First-principles data

1. ZrCu₂Sr₂S₅ in C2/m: r2SCAN + SOC valence-band spin splitting 0.00 meV, valence-band spin-splitting constant 0.00 eV Å, conduction-band spin splitting 0.00 meV, linear spin-splitting coefficient of the conduction band 0.00 eV Å
2. CsRb2Sb2Cl9 in P-3m1: r2SCAN + SOC valence-band spin splitting 0.00 meV, valence-band spin-splitting constant 0.00 eV Å, conduction-band spin splitting 0.00 meV, linear spin-splitting coefficient of the conduction band 0.00 eV Å
3. Cs2AuBrF8 in Immm: r2SCAN + SOC valence-band spin splitting 0.00 meV, valence-band spin-splitting constant 0.00 eV Å, conduction-band spin splitting 0.00 meV, linear spin-splitting coefficient of the conduction band 0.00 eV Å
4. C₃H₁₂BN in R3m: r2SCAN + SOC valence-band spin splitting 0.00 meV, conduction-band spin splitting 0.00 meV
5. CuNa₂CsCl₄ in Cmcm: r2SCAN + SOC valence-band spin splitting 0.00 meV, valence-band spin-splitting constant 0.00 eV Å, conduction-band spin splitting 0.00 meV, linear spin-splitting coefficient of the conduction band 0.00 eV Å
6. C₁₆H₂₆N₂S₂ in P1̄: r2SCAN + SOC valence-band spin splitting 0.00 meV, valence-band spin-splitting constant 0.00 eV Å, conduction-band spin splitting 0.00 meV, linear spin-splitting coefficient of the conduction band 0.00 eV Å
7. C₁₀H₁₄N₈O₂ in P1̄: r2SCAN + SOC valence-band spin splitting 0.00 meV, valence-band spin-splitting constant 0.00 eV Å, conduction-band spin splitting 0.00 meV, linear spin-splitting coefficient of the conduction band 0.00 eV Å
8. CdAcSbO in P4/nmm: r2SCAN + SOC valence-band spin splitting 0.00 meV, valence-band spin-splitting constant 0.00 eV Å, conduction-band spin splitting 0.00 meV, linear spin-splitting coefficient of the conduction band 0.00 eV Å
9. C₁₁H₁₀AgN₃O₃ in P2/c: r2SCAN + SOC valence-band spin splitting 0.00 meV, valence-band spin-splitting constant 0.00 eV Å, conduction-band spin splitting 0.00 meV, linear spin-splitting coefficient of the conduction band 0.00 eV Å
10. NpK₃Cs₂O₆ in C2/m: r2SCAN + SOC valence-band spin splitting 0.00 meV, valence-band spin-splitting constant 0.00 eV Å, conduction-band spin splitting 0.00 meV, linear spin-splitting coefficient of the conduction band 0.00 eV Å
11. Ba₂PoF₂ in I4/mmm: r2SCAN + SOC valence-band spin splitting 0.00 meV, valence-band spin-splitting constant 0.00 eV Å, conduction-band spin splitting 0.00 meV, linear spin-splitting coefficient of the conduction band 0.00 eV Å
12. C₂H₇ClN₄O₄S in P1̄: r2SCAN + SOC valence-band spin splitting 0.00 meV, valence-band spin-splitting constant 0.00 eV Å, conduction-band spin splitting 0.00 meV, linear spin-splitting coefficient of the conduction band 0.00 eV Å
13. Pt₃Fr₂S₄ in Fmmm: r2SCAN + SOC valence-band spin splitting 0.00 meV, valence-band spin-splitting constant 0.00 eV Å, conduction-band spin splitting 0.00 meV, linear spin-splitting coefficient of the conduction band 0.00 eV Å
14. NiCs₂As₂ in Cmcm: r2SCAN + SOC valence-band spin splitting 0.00 meV, valence-band spin-splitting constant 0.00 eV Å, conduction-band spin splitting 0.00 meV, linear spin-splitting coefficient of the conduction band 0.00 eV Å
15. C₈H₂₀N₁₀Ni in P2₁/c: r2SCAN + SOC valence-band spin splitting 0.00 meV, valence-band spin-splitting constant 0.00 eV Å, conduction-band spin splitting 0.00 meV, linear spin-splitting coefficient of the conduction band 0.00 eV Å
16. Pb₆O₁₀BN in Pmmn: r2SCAN + SOC valence-band spin splitting 0.00 meV, valence-band spin-splitting constant 0.00 eV Å, conduction-band spin splitting 0.00 meV, linear spin-splitting coefficient of the conduction band 0.00 eV Å
17. LaNa₂SbS₄ in Imma: r2SCAN + SOC valence-band spin splitting 0.00 meV, valence-band spin-splitting constant 0.00 eV Å, conduction-band spin splitting 0.00 meV, linear spin-splitting coefficient of the conduction band 0.00 eV Å
18. Bi₂BaNa₂Rb₂ in R3̄m: r2SCAN + SOC valence-band spin splitting 0.00 meV, valence-band spin-splitting constant 0.00 eV Å, conduction-band spin splitting 0.00 meV, linear spin-splitting coefficient of the conduction band 0.00 eV Å
19. C25H32N2O7 in P1: r2SCAN + SOC valence-band spin splitting 0.00 meV, conduction-band spin splitting 0.00 meV
20. GaSrF₅ in I4/m: r2SCAN + SOC valence-band spin splitting 0.00 meV, valence-band spin-splitting constant 0.00 eV Å, conduction-band spin splitting 0.00 meV, linear spin-splitting coefficient of the conduction band 0.00 eV Å
21. TiSrO₃ in R3̄: r2SCAN + SOC valence-band spin splitting 0.00 meV, valence-band spin-splitting constant 0.00 eV Å, conduction-band spin splitting 0.00 meV, linear spin-splitting coefficient of the conduction band 0.00 eV Å
22. Ba2AlSbTe5 in Pnma: r2SCAN + SOC valence-band spin splitting 0.00 meV, valence-band spin-splitting constant 0.00 eV Å, conduction-band spin splitting 0.00 meV, linear spin-splitting coefficient of the conduction band 0.00 eV Å
23. InYBa₂Se₅ in Cmc2₁: r2SCAN + SOC valence-band spin splitting 1 meV, valence-band spin-splitting constant 0.13 eV Å, conduction-band spin splitting 0.00 meV, linear spin-splitting coefficient of the conduction band 0.14 eV Å
24. La3(SeO3)4F in P63mc: r2SCAN + SOC valence-band spin splitting 9 meV, conduction-band spin splitting 0.00 meV
25. In₂Ba₃Te₆ in C2/c: r2SCAN + SOC valence-band spin splitting 0.00 meV, valence-band spin-splitting constant 0.00 eV Å, conduction-band spin splitting 0.00 meV, linear spin-splitting coefficient of the conduction band 0.00 eV Å
26. GaReSi in P4/nmm: r2SCAN + SOC valence-band spin splitting 0.00 meV, valence-band spin-splitting constant 0.00 eV Å, conduction-band spin splitting 0.00 meV, linear spin-splitting coefficient of the conduction band 0.00 eV Å
27. SnMg₄Se₆ in Cc: r2SCAN + SOC valence-band spin splitting 15 meV, valence-band spin-splitting constant 0.37 eV Å, conduction-band spin splitting 0.00 meV, linear spin-splitting coefficient of the conduction band 0.09 eV Å
28. BiAg₂SbSe₄ in Imma: r2SCAN + SOC valence-band spin splitting 0.00 meV, valence-band spin-splitting constant 0.00 eV Å, conduction-band spin splitting 0.00 meV, linear spin-splitting coefficient of the conduction band 0.00 eV Å
29. Ba3CaTa2O9 in P-3m1: r2SCAN + SOC valence-band spin splitting 0.00 meV, valence-band spin-splitting constant 0.00 eV Å, conduction-band split-off energy 0.29 eV, conduction-band spin splitting 0.00 meV, linear spin-splitting coefficient of the conduction band 0.00 eV Å
30. C₁₁H₁₃N₅O₅ in P1: r2SCAN + SOC valence-band spin splitting 0.00 meV, conduction-band spin splitting 0.00 meV
31. Na2TlAsCl6 in R3: r2SCAN + SOC valence-band spin splitting 0.00 meV, valence-band spin-splitting constant 0.06 eV Å, conduction-band spin splitting 110 meV, linear spin-splitting coefficient of the conduction band 0.54 eV Å
32. La3WO6(BO3) in P63: r2SCAN + SOC valence-band spin splitting 6 meV, conduction-band spin splitting 7 meV, linear spin-splitting coefficient of the conduction band 0.05 eV Å